DFT results

| compound | space group | system | method | remark | result |
|---|---|---|---|---|---|
| ordered In0.75Al0.25As | P-43m | Ti-for-In substitution (Ti_{In}), chemically ordered alloy | r2SCAN+rVV10 with HSE06 band edges | this method missed its lab check on levels | E_ZPL (hole capture, initial charge 0) 0.70 eV; lattice reorganization energy λ (h⁺ capture, initial q = 0) 0.13 eV; mean phonon energy of the q → q + 1 hole-capture transition with q = 0 28 meV; lower bound on the Huang–Rhys factor S for hole capture in charge state 0 4.7; classical activation energy for non-radiative capture of a hole by the defect with charge 0 0.63 eV; spectral width of the emission at T = 300 K (h⁺ capture, initial q = 0) 0.20 eV |
| 2H-WS2 | P63/mmc | In on W's site | DFT-HSE06 | not checked against measurements | zero-phonon line for electron capture in charge state 0 1.20 eV; lattice relaxation energy for electron capture by the 0 charge state 0.06 eV; free-to-bound emission peak (radiative electron capture, initial q = 0) 1.14 eV; free-to-bound emission linewidth at 300 K (electron capture in charge state 0) 0.13 eV |
| β-silicon nitride | P63/m | As interstitial (As_{i}) | r2SCAN with HSE06 band edges | a lower state may be missing | zero-phonon line for electron capture in charge state +1 2.90 eV; lattice relaxation energy for electron capture by the +1 charge state 1.23 eV; average phonon energy ⟨ħω⟩ for electron trapping at a defect of charge +1 63 meV; classical nonradiative multiphonon (NMP) barrier for electron capture in charge state +1 0.57 eV; free-to-bound emission linewidth at 300 K (electron capture in charge state +1) 0.71 eV |
| 3C-SiC | F-43m | interstitial Pd | DD-RSH-CAM | a lower state may be missing; this method missed its lab check on levels | zero-phonon line for electron capture in charge state +1 1.37 eV; lattice relaxation energy for electron capture by the +1 charge state 0.57 eV; average phonon energy ⟨ħω⟩ for electron trapping at a defect of charge +1 58 meV; classical nonradiative multiphonon (NMP) barrier for electron capture in charge state +1 0.28 eV; free-to-bound emission peak (radiative electron capture, initial q = +1) 0.80 eV; free-to-bound emission linewidth at 300 K (electron capture in charge state +1) 0.48 eV |
| monoclinic HfO2 | P21/c | Ru on Hf's site | DFT-HSE06 | - | zero-phonon line for electron capture in charge state 0 2.96 eV; lattice relaxation energy for electron capture by the 0 charge state 0.86 eV; average phonon energy ⟨ħω⟩ for electron trapping at a defect of charge 0 77 meV; lower-bound estimate of the Huang–Rhys parameter S for electron trapping in charge state 0 11.2; classical nonradiative multiphonon (NMP) barrier for electron capture in charge state 0 1.28 eV; free-to-bound emission peak (radiative electron capture, initial q = 0) 2.10 eV |
| cubic diamond (carbon) | - | substitutional Y (Y_{C}) | DD-RSH-CAM | not converged with the cell's size; this method missed its lab check on levels | zero-phonon line for electron capture in charge state 0 3.00 eV; lattice relaxation energy for electron capture by the 0 charge state 0.36 eV; average phonon energy ⟨ħω⟩ for electron trapping at a defect of charge 0 72 meV; lower-bound estimate of the Huang–Rhys parameter S for electron trapping in charge state 0 5.1; classical nonradiative multiphonon (NMP) barrier for electron capture in charge state 0 4.81 eV; free-to-bound emission peak (radiative electron capture, initial q = 0) 2.64 eV |
| ferroelectric lithium tantalate | R3c | W-for-Li substitution (W_{Li}) | DD-RSH-CAM | an unsure finite-size correction | E_ZPL (hole capture, initial charge +4) 3.78 eV; lattice reorganization energy λ (h⁺ capture, initial q = +4) 1.31 eV; mean phonon energy of the q → q + 1 hole-capture transition with q = +4 78 meV; lower bound on the Huang–Rhys factor S for hole capture in charge state +4 16.8; classical activation energy for non-radiative capture of a hole by the defect with charge +4 1.16 eV; vertical emission energy for radiative hole capture by the +4 state 2.47 eV |
| h-boron nitride | - | Si-for-N substitution (Si_{N}) | DFT-HSE06 | not checked against measurements | zero-phonon line for electron capture in charge state 0 2.56 eV; lattice relaxation energy for electron capture by the 0 charge state 0.64 eV; average phonon energy ⟨ħω⟩ for electron trapping at a defect of charge 0 99 meV; lower-bound estimate of the Huang–Rhys parameter S for electron trapping in charge state 0 6.5; classical nonradiative multiphonon (NMP) barrier for electron capture in charge state 0 1.43 eV; free-to-bound emission peak (radiative electron capture, initial q = 0) 1.92 eV |
| c-boron arsenide | - | Cr interstitial (Cr_{i}) | DD-RSH-CAM | a lower state may be missing; this method missed its lab check on levels | E_ZPL (hole capture, initial charge 0) 1.42 eV; lattice reorganization energy λ (h⁺ capture, initial q = 0) 0.08 eV; vertical emission energy for radiative hole capture by the 0 state 1.34 eV; spectral width of the emission at T = 300 K (h⁺ capture, initial q = 0) 0.15 eV |
| zinc-blende Ge0.5Si0.5 | - | N interstitial (N_{i}) | r2SCAN with HSE06 band edges | a lower state may be missing | E_ZPL (hole capture, initial charge -1) 0.64 eV; lattice reorganization energy λ (h⁺ capture, initial q = -1) 0.20 eV; mean phonon energy of the q → q + 1 hole-capture transition with q = -1 32 meV; lower bound on the Huang–Rhys factor S for hole capture in charge state -1 6.1; classical activation energy for non-radiative capture of a hole by the defect with charge -1 0.25 eV; spectral width of the emission at T = 300 K (h⁺ capture, initial q = -1) 0.25 eV |
| zinc-blende aluminum phosphide | F-43m | Ni interstitial (Ni_{i}) | DFT-HSE06 | a lower state may be missing; this method missed its lab check on levels | zero-phonon line for electron capture in charge state +1 1.19 eV; lattice relaxation energy for electron capture by the +1 charge state 0.25 eV; average phonon energy ⟨ħω⟩ for electron trapping at a defect of charge +1 43 meV; lower-bound estimate of the Huang–Rhys parameter S for electron trapping in charge state +1 5.8; classical nonradiative multiphonon (NMP) barrier for electron capture in charge state +1 0.90 eV; free-to-bound emission peak (radiative electron capture, initial q = +1) 0.94 eV |
| aluminum arsenide | - | Cr interstitial (Cr_{i}) | DD-RSH-CAM | a lower state may be missing; a charge may not be stable; this method missed its lab check on levels | zero-phonon line for electron capture in charge state +2 2.05 eV; lattice relaxation energy for electron capture by the +2 charge state 0.21 eV; average phonon energy ⟨ħω⟩ for electron trapping at a defect of charge +2 41 meV; lower-bound estimate of the Huang–Rhys parameter S for electron trapping in charge state +2 5.1; classical nonradiative multiphonon (NMP) barrier for electron capture in charge state +2 4.08 eV; free-to-bound emission peak (radiative electron capture, initial q = +2) 1.85 eV |
| ordered Ga0.125Al0.875N | Cm | Cr-for-Al substitution (Cr_{Al}), ordered alloy, Wyckoff position 4b, coordinated by 4 N at an average distance of 1.89 Å | DFT-HSE06 | this method missed its lab check on levels | zero-phonon line for electron capture in charge state +1 2.83 eV; lattice relaxation energy for electron capture by the +1 charge state 0.88 eV; average phonon energy ⟨ħω⟩ for electron trapping at a defect of charge +1 93 meV; lower-bound estimate of the Huang–Rhys parameter S for electron trapping in charge state +1 9.5; classical nonradiative multiphonon (NMP) barrier for electron capture in charge state +1 1.09 eV; free-to-bound emission peak (radiative electron capture, initial q = +1) 1.96 eV |
| ordered Hf0.5Zr0.5O2 | P21 | Mg interstitial (Mg_{i}), chemically ordered alloy | DD-RSH-CAM | a lower state may be missing; this method missed its lab check on levels | E_ZPL (hole capture, initial charge +1) 5.48 eV; lattice reorganization energy λ (h⁺ capture, initial q = +1) 1.05 eV; vertical emission energy for radiative hole capture by the +1 state 4.43 eV; spectral width of the emission at T = 300 K (h⁺ capture, initial q = +1) 0.66 eV |
| ferroelectric orthorhombic zirconia | - | Au-for-Zr substitution (Au_{Zr}) | DD-RSH-CAM | - | E_ZPL (hole capture, initial charge -2) 3.24 eV; lattice reorganization energy λ (h⁺ capture, initial q = -2) 1.32 eV; mean phonon energy of the q → q + 1 hole-capture transition with q = -2 62 meV; lower bound on the Huang–Rhys factor S for hole capture in charge state -2 21.5; classical activation energy for non-radiative capture of a hole by the defect with charge -2 0.69 eV; vertical emission energy for radiative hole capture by the -2 state 1.91 eV |
| B-tantalum pentoxide | - | Ar interstitial (Ar_{i}) | r2SCAN with HSE06 band edges | a lower state may be missing; the carriers may be the host's own; the guest may have taken a host atom's site | zero-phonon line for electron capture in charge state +3 3.12 eV; lattice relaxation energy for electron capture by the +3 charge state 0.87 eV; free-to-bound emission linewidth at 300 K (electron capture in charge state +3) 0.63 eV |
| anatase titanium dioxide | I41/amd | Ru-for-Ti substitution (Ru_{Ti}) | r2SCAN with HSE06 band edges | - | E_ZPL (hole capture, initial charge 0) 2.44 eV; lattice reorganization energy λ (h⁺ capture, initial q = 0) 0.62 eV; mean phonon energy of the q → q + 1 hole-capture transition with q = 0 90 meV; lower bound on the Huang–Rhys factor S for hole capture in charge state 0 6.9; classical activation energy for non-radiative capture of a hole by the defect with charge 0 1.33 eV; spectral width of the emission at T = 300 K (h⁺ capture, initial q = 0) 0.58 eV |
| hexagonal cadmium sulfide | - | C-for-S substitution (C_{S}) | DFT-HSE06 | - | E_ZPL (hole capture, initial charge -1) 1.18 eV; lattice reorganization energy λ (h⁺ capture, initial q = -1) 0.51 eV; mean phonon energy of the q → q + 1 hole-capture transition with q = -1 23 meV; lower bound on the Huang–Rhys factor S for hole capture in charge state -1 22.4; classical activation energy for non-radiative capture of a hole by the defect with charge -1 0.21 eV; vertical emission energy for radiative hole capture by the -1 state 0.66 eV |
| 3R-molybdenum disulfide | R3m | Cl-for-S substitution (Cl_{S}), Wyckoff 3a site, 3-fold coordinated by Mo, mean neighbour distance 2.40 Å | DFT-HSE06 | this method missed its lab check on levels | E_ZPL (hole capture, initial charge 0) 0.85 eV |
| ζ-niobium pentoxide | - | H-for-O substitution (H_{O}), 8f site, 2-fold Nb coordination, ⟨d⟩ = 1.94 Å | r2SCAN with HSE06 band edges + a polaron self-interaction correction | this method missed its lab check on levels | E_ZPL (hole capture, initial charge 0) 3.57 eV; lattice reorganization energy λ (h⁺ capture, initial q = 0) 0.67 eV; mean phonon energy of the q → q + 1 hole-capture transition with q = 0 84 meV; lower bound on the Huang–Rhys factor S for hole capture in charge state 0 8.0; classical activation energy for non-radiative capture of a hole by the defect with charge 0 3.13 eV; spectral width of the emission at T = 300 K (h⁺ capture, initial q = 0) 0.58 eV |
| InAl7N8 | Cm | interstitial O, an ordered alloy | r2SCAN with HSE06 band edges | a lower state may be missing | zero-phonon line for electron capture in charge state +1 3.17 eV; lattice relaxation energy for electron capture by the +1 charge state 0.90 eV; average phonon energy ⟨ħω⟩ for electron trapping at a defect of charge +1 99 meV; classical nonradiative multiphonon (NMP) barrier for electron capture in charge state +1 1.43 eV; free-to-bound emission linewidth at 300 K (electron capture in charge state +1) 0.72 eV |
| aluminum nitride | - | La-for-Al substitution (La_{Al}) | r2SCAN with HSE06 band edges + a polaron self-interaction correction | - | zero-phonon line for electron capture in charge state +1 4.70 eV; lattice relaxation energy for electron capture by the +1 charge state 0.68 eV; average phonon energy ⟨ħω⟩ for electron trapping at a defect of charge +1 69 meV; lower-bound estimate of the Huang–Rhys parameter S for electron trapping in charge state +1 9.8; classical nonradiative multiphonon (NMP) barrier for electron capture in charge state +1 5.92 eV; free-to-bound emission linewidth at 300 K (electron capture in charge state +1) 0.55 eV |
| ordered Sc0.125Al0.875N | Cm | Ni-for-Sc substitution (Ni_{Sc}), chemically ordered alloy | DD-RSH-CAM | this method missed its lab check on levels | zero-phonon line for electron capture in charge state 0 3.45 eV; lattice relaxation energy for electron capture by the 0 charge state 0.83 eV; average phonon energy ⟨ħω⟩ for electron trapping at a defect of charge 0 90 meV; lower-bound estimate of the Huang–Rhys parameter S for electron trapping in charge state 0 9.2; classical nonradiative multiphonon (NMP) barrier for electron capture in charge state 0 2.06 eV; free-to-bound emission peak (radiative electron capture, initial q = 0) 2.62 eV |
| α-alumina | R-3c | B-for-Al substitution (B_{Al}) | r2SCAN with HSE06 band edges + a polaron self-interaction correction | - | zero-phonon line for electron capture in charge state +1 6.24 eV; lattice relaxation energy for electron capture by the +1 charge state 1.40 eV; average phonon energy ⟨ħω⟩ for electron trapping at a defect of charge +1 79 meV; lower-bound estimate of the Huang–Rhys parameter S for electron trapping in charge state +1 17.7; classical nonradiative multiphonon (NMP) barrier for electron capture in charge state +1 4.21 eV; free-to-bound emission linewidth at 300 K (electron capture in charge state +1) 0.82 eV |